With rev-vdW-DF2, we obtain for the reaction SiHN(C(CH3)(NCH3))(CH3)* → SiN(C(CH3)(NCH3))(CH3)* + H* on Ni/Si-terminated NiSi(010) (axes b < a < c) a r(Si···H) of the scissile bond in the transition structure of 1.72 Å, a magnitude of the TS imaginary frequency with the slab atoms held fixed of 753 cm^-1, a total net Bader charge of the adsorbed species in the TS geometry of -1.08 e and a ΔZPE‡ (forward) of -0.11 eV. Calculations on an In atom (bonded to 6 O; 3.66 Å from the defect) at an O vacancy holding two H (charge 0; as two H on metals; the missing O was bonded to 3 In and 1 Ga; nearest metals In at 1.9 Å, In at 2.1 Å, Ga at 2.4 Å, In at 2.5 Å and In at 3.9 Å) in amorphous indium gallium oxide with an atomic In:Ga ratio of 1:1 with r²SCAN (remark: not checked against measurements; a learned potential made the glass; with the core hole its sign may differ) yield an initial-state indium 1s core-electron binding energy minus its mean value in the film without defects of -0.07 eV and an initial-state contribution to the In 1s binding energy shift, referenced to the same atom with no defect present of -0.05 eV. Calculations on the intermediate in the aqueous cleavage of the Si-H bond of Si-H at a corner of a ten-atom cage cut from silicon and capped with H, as on a (111) face (a cluster model of silicon) by water (helped by H3PO4) (3 further explicit waters, etchant at 1 mol/L, associative path; at this point: adduct) with B3LYP-D4/C-PCM yield a Si-H bond distance (bond to the leaving group) of 1.587 Å, a silicon–oxygen distance in the new bond of 1.783 Å and an angle between the newly formed bond and the leaving-group bond of 82 deg. Calculations on Ge_Nb in niobium nitride (Nb4N3) [#139] (most stable of the symmetry-inequivalent sites) with optB86b-vdW on r2SCAN geometries (remark: not checked against measurements) yield a solution energy of Ge relative to bulk Ge and bulk Nb of 3.01 eV. With r²SCAN, we obtain for an O atom (bonded to 3 Ga; 3.01 Å from the defect) at an O vacancy holding two H (charge +2; as one H on metal and a hydroxyl; the missing O was bonded to 2 In and 1 Ga; nearest metals Ga at 1.9 Å, In at 2.3 Å, In at 2.4 Å, In at 3.4 Å and Ga at 3.5 Å) in amorphous indium gallium oxide with an atomic In:Ga ratio of 1:2 (remark: not checked against measurements; a learned potential made the glass; includes a lasting rearrangement of the glass; without the cell's charged background, about 0.2 eV higher per unit of positive charge; with the core hole its sign may differ) an initial-state oxygen 1s core-electron binding energy minus its mean value in the film without defects of -0.21 eV and an initial-state contribution to the O 1s binding energy shift, referenced to the same atom with no defect present of -0.05 eV. Calculations on the Fe_Ga–Sn_Ga center in α-gallium mononitride (charge +1, spin 5/2, about Cs symmetry, nucleus: Ga with 4 N at 1.95 Å, 3.18 Å from the atom with the most spin) with DD-PBE0 on HSE06 geometries (remark: the isotropic part lacks core polarization) yield a Fermi contact term for ⁶⁹Ga of 5.31 MHz and a ⁶⁹Ga anisotropic hyperfine parameter b (A∥ = a + 2b) of 1.23 MHz. With r²SCAN, we obtain for C_O in hexagonal lanthanum sesquioxide [#164] (total spin moment of 2 μB in the 0 charge state and 1 μB in the -1 charge state) (remark: such barriers missed their lab check, and real ones can be far lower) a classical barrier for electron capture at charge state 0 (configuration-coordinate diagram) of 0.53 eV and a Marcus activation energy for electron capture by the defect in charge state 0 of 0.54 eV. Calculations on an O atom (neighbours Ga at 1.82 Å (which has 4 O), Zn at 1.94 Å (4 O), In at 2.08 Å (5 O)) in a-InGaZnO (In:Ga:Zn = 1:3:2) (undefected host, quenched structure no. 5, broadening width 1 eV, energies corrected to reproduce the experimental peak in ZnO) with r2SCAN with half a core hole (remark: not checked against measurements; a learned potential made the glass) yield an O K-edge XAS peak cross-section (1st of 3 peaks) of 1.24 Mb, a X-ray absorption cross-section σ at the 2nd of 3 O K-edge peaks of 1.06 Mb and a peak absorption cross section σ_peak at the oxygen K edge (3rd peak out of 3) of 0.79 Mb.